DFT results

Compound, Space group, System, Theory, Remark, Result, lab value
3R-molybdenum disulfide, -, "two-dimensional (2D) nanosheet, layer count 2", LDA, doubtful, CBM depth below vacuum 4.46 eV, MoS2 (P63/mmc): electron affinity 4 eV
C8MoSi7, R3m, -, PBE, -, density of states within about 0.4 eV of the Fermi energy 0.144 states/eV per atom, -